[r2SCAN meta-GGA] AgScS2 (Fd-3m, cubic) (remark: without LO-TO splitting): highest Γ-point phonon frequency = 306 cm^-1
[r2SCAN meta-GGA] Ba16Re6O37 (C2/m, monoclinic): average volume per atom = 16.1 Å^3/atom
[r²SCAN with independent particles and HSE06's gap, at 532 nm] RbK2(TeO3)F (Cm), gap: HSE06, wavelength: 532, thickness: 500: 532 nm refractive index = 1.69, Δn at 532 nm = 0.096
[r²SCAN+D4] Li5I2Br3 (Cmc21, orthorhombic): calculated density = 3.17 g cm⁻³, E_compound − E_competing phases = 7 meV atom⁻¹
[HSE06 hybrid DFT] NH4Li2Be2F7 (Pnma): calculated minimum direct energy gap = 9.78 eV
[PBEsol against the same structure] CsCl-type LiAg (Pm-3m, cubic), compare: structure: PBEsol total energy minus that of the lower structure in the attempt's report = 8 meV atom⁻¹
[r2SCAN meta-GGA] o'-phosphorus pentoxide (Pnma, orthorhombic): ε_inf = 2.58, wavenumber of the softest optical phonon = 60 cm^-1, ω_max(Γ) with LO–TO splitting = 1415 cm^-1, polar coupling factor 1/ε(∞) − 1/ε(0) = 0.207
[r2SCAN meta-GGA] potassium sodium niobate (KNaNb2O6) (Cm, monoclinic): E_compound − E_competing phases = 12 meV atom⁻¹
[HSE06 hybrid DFT] SrZnAsP (Imm2, orthorhombic): calculated energy band gap = 0.39 eV
[r²SCAN+rVV10] Cs2K8U5O20 (C2/m, monoclinic), no spin: calculated density = 5.50 g cm⁻³, atomisation energy per atom = 5.61 eV/atom
[r2SCAN meta-GGA] LiZnSbO4 (Imma): m*_DOS,e = 0.32 m₀, effective electron mass mn* in the direction of lowest mass = 0.31 m₀, m*e along the heaviest axis = 0.33 m₀, splitting between the lowest and next conduction bands at the conduction band minimum = 2.38 eV, hole density-of-states effective mass = 8.85 m₀, minimum eigenvalue of the hole effective-mass tensor = 1.08 m₀
[DFT (PBEsol)] Ba2PdTe4 (Immm, orthorhombic): calculated density = 5.93 g cm⁻³, DOS at EF = 0.22 per eV per atom
[r2SCAN meta-GGA] chromium(II) sulfide (CrS) (P63/mmc, hexagonal): calculated density = 4.37 g cm⁻³, E_compound − E_competing phases = 27 meV atom⁻¹, atomisation energy per atom = 4.09 eV/atom, DOS at EF = 0.40 per eV per atom; vs experimental value: density = 4.85 g/cm³ (hexagonal); CrS (phase not stated): cohesive energy = 824 kJ/mol (heats of formation)
[PBEsol, from the Fermi surface] KTcO3 (Pm-3m, cubic): mean intraband plasma frequency = 5.64 eV
[r2SCAN meta-GGA] InGa2BO6 (Pnma): formation enthalpy = -2.13 eV/atom
[r²SCAN+U] thallium nickelate perovskite (P21/c, monoclinic): calculated density = 9.63 g cm⁻³, E_compound − E_competing phases = 43 meV atom⁻¹
[r2SCAN meta-GGA] Y2SiBr (P63/mmc, hexagonal): magnetic moment per atom = 0.00 μB per atom
[r2SCAN meta-GGA] CsRb2LuF6 (P21/c, monoclinic): formation enthalpy = -3.55 eV/atom
[r²SCAN+D4] molybdenite (molybdenum disulfide) (P63/mmc, hexagonal): calculated density = 4.88 g cm⁻³, E_compound − E_competing phases = -256 meV atom⁻¹; vs experimental value: density = 5.06 g/cm³ (molybdenite)
[r²SCAN+rVV10] BaZnSbP (P4/nmm, tetragonal): calculated density = 5.69 g cm⁻³, E_compound − E_competing phases = 40 meV atom⁻¹, atomisation energy per atom = 3.39 eV/atom, DOS at EF = 0.12 per eV per atom
[r2SCAN meta-GGA] ZrSnO4 (Pca21, orthorhombic): formation enthalpy = -2.77 eV/atom
[r2SCAN meta-GGA] Y2Sc3S2 (I4/mmm): calculated density = 3.80 g cm⁻³, E_compound − E_competing phases = 19 meV atom⁻¹, atomisation energy per atom = 5.02 eV/atom, DOS at EF = 0.70 per eV per atom
[DFT (PBEsol)] Heusler MgPd2In: calculated energy band gap = 0.00 eV
[r2SCAN meta-GGA] Sr2In (I4/mmm, tetragonal), no spin: calculated energy band gap = 0.00 eV